Computed values

3C-SiC, substitutional vanadium on the C site, charge +1, 2 unpaired electrons, V relaxed off the site, like an interstitial beside a vacancy by PBEsol (remark: sensitive to a small gap between the defect's levels) -> V–C stretching force constant for the nearest C among the neighbors of V and of its initial site 8.1 eV/Å², V–C stretching force constant for the 2nd to 3rd nearest C atoms among the neighbors of V and of its initial site 7.2 eV/Å², V–Si bond-stretching force constant k (3 closest Si among the neighbours of V and of its original site) 12.7 eV/Å², stretching constant k(V–Si) for the 4th–5th nearest Si among atoms neighboring V or its starting site 5.5 eV/Å², V–Si stretching force constant for the 6th nearest Si among the neighbors of V and of its initial site -2.3 eV/Å²